According to r²SCAN, Fe3Zn [Cmmm] has a normalized volume derivative of the magnetic moment, (V/M)(dM/dV) of 0.50 and an inverse volume compressibility of 154 GPa.